First-principles data

pristine W(110), reaction Hf(NMe2)4 → C8H23HfN4* + H* (by C-H scission; Hf(NMe2)4 = tetrakis(dimethylamido)hafnium) at a full inhibitor layer of butyl(dimethylamino)dimethylsilane (bound by SiMe2(nBu)(NMe2) → SiC8H20N* + ½ H2; 2.0 per nm²), supercell area of 1.48 nm²; optB88-vdW//r2SCAN+rVV10 (remark: not checked against measurements; an unconfirmed saddle; the inhibitors move aside, over an unknown barrier); ETS relative to the separated reactants 0.42 eV; ΔE‡ (from the adsorbed state) 1.63 eV; transition-state energy difference between the inhibited and uninhibited surfaces (inhibited − uninhibited, each at its best site) 3.35 eV
bare Mo(110), reaction SiH3(NiPr2) → SiH2(NiPr2)* + H* (SiH3(NiPr2) = (diisopropylamino)silane) at a full inhibitor layer of aniline (bound by aniline → C6H6N* + ½ H2; 2.6 per nm²), 1.54 nm² cell; r2SCAN+rVV10 (remark: not checked against measurements); ETS relative to the separated reactants 0.82 eV; ΔE‡ (from the adsorbed state) 1.42 eV
pristine Cu(111), reaction Ru(EtCp)2 → C14H17Ru* + H* (by C-H scission; Ru(EtCp)2 = bis(ethylcyclopentadienyl)ruthenium) at a full inhibitor layer of benzotriazole (bound by benzotriazole → C6H4N3* + ½ H2; 4.7 per nm²), less one molecule per cell,, supercell area of 1.48 nm²; rev-vdW-DF2//r2SCAN+rVV10 (remark: not checked against measurements; the inhibitors move aside, over an unknown barrier); ETS relative to the separated reactants 2.23 eV; ΔE‡ (from the adsorbed state) 2.78 eV; transition-state energy difference between the inhibited and uninhibited surfaces (inhibited − uninhibited, each at its best site) 1.89 eV; energy change of reaction from isolated reactants to adsorbed products 1.75 eV
amorphous SiO2 after drying, with exposed, strained Si and a free OH coverage of 1.4 per nm², reaction [C2H6N]* + MoCl5 → Cl* + [C2H6N]MoCl4 at a full inhibitor layer of (dimethylamino)trimethylsilane (bound by SiMe3(NMe2) → SiC3H9* + C2H6N*; 0.7 per nm²), supercell area of 1.45 nm²; HSE06-D3(BJ)//r2SCAN+rVV10 (remark: not checked against measurements; one patch of a glass that a learned potential made; the slab has a lower form); ETS relative to the separated reactants 0.61 eV; ΔE‡ (from the adsorbed state) 1.61 eV; energy change of reaction from isolated reactants to adsorbed products -0.98 eV; reaction energy from the separated reactants to the separated products -0.29 eV
pristine Ru(0001), reaction [C6H5N]H* + Hf(OtBu)4 → [C6H5N]Hf(OtBu)3* + tBuOH (Hf(OtBu)4 = tetrakis(tert-butoxo)hafnium) at a full inhibitor layer of aniline (bound by aniline → C6H6N* + ½ H2; 1.9 per nm²), supercell area of 1.57 nm²; optB88-vdW//r2SCAN+rVV10 (remark: not checked against measurements); ETS relative to the separated reactants -0.76 eV; ΔE‡ (from the adsorbed state) 0.69 eV; energy change of reaction from isolated reactants to adsorbed products -1.28 eV; reaction energy from the separated reactants to the separated products -0.45 eV
a-Al2O3 (7.2 OH/nm²), reaction O-H* + Mo(NMe2)4 → O-Mo(NMe2)3* + HNMe2 (Mo(NMe2)4 = tetrakis(dimethylamido)molybdenum) at a full inhibitor layer of aniline (bound by aniline + OH* → C6H6N* + H2O; 4.5 per nm²), less one molecule per cell,, supercell area of 1.11 nm²; r2SCAN+rVV10 (remark: not checked against measurements; from a constrained structure, not a true saddle; one patch of a glass that a learned potential made; the slab has a lower form); ETS relative to the separated reactants 4.21 eV; ΔE‡ (from the adsorbed state) 4.90 eV; transition-state energy difference between the inhibited and uninhibited surfaces (inhibited − uninhibited, each at its best site) 5.35 eV
a-Si3N4 with 4.3 NH2/nm² and 4.3 NH/nm², reaction [C2H3O2]* + Hf(NO3)4 → NO3* + [C2H3O2]Hf(NO3)3 at a full inhibitor layer of acetic acid (bound by AcOH + NH2* → C2H3O2* + NH3; 4.3 per nm²), supercell area of 1.16 nm²; HSE06-D3(BJ)//r2SCAN+rVV10 (remark: not checked against measurements; from a constrained structure, not a true saddle; its edge-sharing tetrahedra may be unusually reactive; one patch of a glass that a learned potential made; the slab has a lower form); ETS relative to the separated reactants 1.75 eV; ΔE‡ (from the adsorbed state) 2.91 eV
amorphous HfO2 with 6.7 OH per nm², reaction [C4H9O3P]H* + Hf(OtBu)4 → [C4H9O3P]Hf(OtBu)3* + tBuOH (Hf(OtBu)4 = tetrakis(tert-butoxo)hafnium) at a full inhibitor layer of butylphosphonic acid (bound by BuPO3H2 + OH* → PC4H10O3* + H2O; 3.3 per nm²), less one molecule per cell,, 1.19 nm² cell; HSE06-D3(BJ)//r2SCAN+rVV10 (remark: not checked against measurements; one patch of a glass that a learned potential made); ETS relative to the separated reactants -0.48 eV
clean TiN(100), reaction [C4H9O3P]H* + MoOCl4 → [C4H9O3P]MoOCl3* + HCl at a full inhibitor layer of butylphosphonic acid (bound by BuPO3H2 → PC4H10O3* + ½ H2; 5.6 per nm²), supercell area of 1.78 nm²; optB88-vdW//r2SCAN+rVV10 (remark: not checked against measurements; from a constrained structure, not a true saddle; its electronic state is in doubt); ETS relative to the separated reactants 5.07 eV
bare CoSi2(111), ending in a Si-Co-Si trilayer, reaction MoO2Cl2 → MoOCl2* + O*, 1.10 nm² cell; r2SCAN+rVV10 (remark: this method missed its lab check on barriers; a higher saddle may lie on the way; other bonds change too); ETS relative to the separated reactants -2.46 eV
OH-terminated disordered RuO2 layer on Ru(0001) at 3.8 OH/nm², modelling native ruthenium oxide, reaction Hf(NMe2)4 → C8H23HfN4* + H* (by C-H scission; Hf(NMe2)4 = tetrakis(dimethylamido)hafnium), supercell area of 1.57 nm²; r2SCAN+rVV10 (remark: this method missed its lab check on barriers; one patch of a glass that a learned potential made); ETS relative to the separated reactants -2.80 eV